{"formula": "MgCuF4", "sg": "Cmmm", "xc": "HSE06", "Heyd–Scuseria–Ernzerhof (HSE06) energy gap E_g [eV]": 4.28}
{"formula": "Nb3F7", "sg": "P-6", "xc": "HSE06", "Heyd–Scuseria–Ernzerhof (HSE06) energy gap E_g [eV]": 1.40}